crystal; space group; case; functional; remark; result; experiment
tetragonal YCo4Sn6; I-42m, #121; (001)-oriented surface, film 4.6 angstroms in thickness; DFT (r2SCAN); -; "mean distance to the nearest neighbour 2.601 Å; distance between the film's outermost nuclei 4.088 Å; shortest distance between two atoms 2.467 Å"; -
tetragonal Pt3AuZn4; P4/mmm, #123; (110)-oriented surface, film 6.0 angstroms in thickness; r2SCAN+SOC; doubtful: it includes the strain energy of another functional's geometry; surface energy 1.6 J/m²; -
triclinic ordered In0.5Ga0.5P0.875As0.125; P1, #1; neutral In-site vacancy (V_In) (site 1 of 4), vs. pure elements, 32 atoms/cell; AM05; doubtful: it includes the strain energy of another functional's geometry; formation energy 3.2 eV; -
ordered ZrZnGa0.5Al0.5; -; (11-20) slab, thickness ~8 Å, Sn replacing the outermost Al atoms; AM05; -; density of states within about 0.2 eV of the Fermi level 0.549 states/eV per atom; -
monoclinic ordered Cd0.6Hg0.4Se; Cm, #8; neutral Se interstitial (Se_i), vs. pure elements, 30 atoms/cell; DFT (LDA); -; formation energy 1.5 eV; -
orthorhombic PtPd2Cu; Cmcm, #63; (001)-oriented surface, film 9.6 angstroms in thickness; hybrid DFT (HSE06); -; work function 5.2 eV; -
tetragonal SnS; I4/m, #87; (110)-oriented surface, film 11.8 angstroms in thickness; LAK; -; ionization potential 5.4 eV; SnS (Pnma): ionisation energy 4.71 eV (single crystal, 300 K, XPS)
monoclinic Pt3TiTeSe7; Cm, #8; -; rVV10; -; volume 23 Å³ per atom; -